According to r²SCAN with HSE06 band edges, W on Sb's site in Ba2InSbO6 in Fm-3m has a transition level above valence band (+1/0) of 2.61 eV and a transition level below conduction band (+1/0) of 0.01 eV.
According to HSE06 hybrid DFT, the point defect Te_Cd in ordered Mg0.2Cd0.8Te in I-4m2 (Wyckoff 4e, x = 0, y = 0, z = 0.4) has a transition level above valence band (+2/+1) of 0.24 eV, a transition level below conduction band (+2/+1) of 1.62 eV, a transition level above valence band (+1/0) of 0.45 eV, a transition level below conduction band (+1/0) of 1.41 eV, a transition level above valence band (0/-2) of 1.44 eV and a transition level below conduction band (0/-2) of 0.42 eV.
At the HSE06 hybrid DFT level, the point defect Si_P in gold tin phosphide (Au3SnP7) in P21/m (crystallographic site 4f, (x, y, z) = (0.17, 0.08, 0.83)) shows a transition level above valence band (0/-1) of 0.02 eV and a transition level below conduction band (0/-1) of 0.46 eV.
At the r²SCAN with HSE06 band edges level, the point defect N_Se in scandium selenide (Sc2Se3) in Fddd (Wyckoff 16e, x = 0.37, y = 0.12, z = 0.12) shows a transition level above valence band (0/-1) of 0.01 eV and a transition level below conduction band (0/-1) of 1.44 eV.
At the HSE06 hybrid DFT level, a random alloy of Ba3VAsO8 in R-3m shows a calculated band gap of 5.6 eV.
According to HSE06 hybrid DFT, the point defect Va_O in Cd2B2O5 in P-1 (Wyckoff 2i, at 0.27 0.7 0.06 in direct coordinates) (remark: further charges may be stable) has a transition level above valence band (+2/0) of 2.65 eV and a transition level below conduction band (+2/0) of 1.71 eV.
At the r²SCAN+U level, the (101) face of FeIn(AsO4)2 in I-4m2 (In termination above 2 O, from the bulk band edges) shows an ionization potential of 8.8 eV.
At the r²SCAN with HSE06 band edges level, interstitial S in Sr2ZnS3 in Pnma shows a transition level above valence band (+2/+1) of 0.32 eV, a transition level below conduction band (+2/+1) of 3.06 eV, a transition level above valence band (+1/0) of 0.52 eV, a transition level below conduction band (+1/0) of 2.86 eV, a transition level above valence band (0/-2) of 2.89 eV and a transition level below conduction band (0/-2) of 0.49 eV.
According to r²SCAN+U, the (100) face of potassium vanadium oxide (K2V3O8) in P4bm (K termination above O and VO) has a filled surface states above valence top of 0.20 eV and a tensile surface stress averaged over directions of 0.9 N/m.
According to HSE06 hybrid DFT, ScSeBr in Pmmn has a calculated layer band gap of 2.50 eV.
According to HSE06 hybrid DFT, the (001) face of ordered In0.75Ga0.25N in Cm (a half-occupied layer of In termination above In and N, from the bulk band edges) has an electron affinity of 3.9 eV.
According to r2SCAN meta-GGA, the (0001) face of C14 YOs2 (a half-occupied layer of Os termination above Y) has an outer atoms move out from slab middle (Os) of -0.44 Å.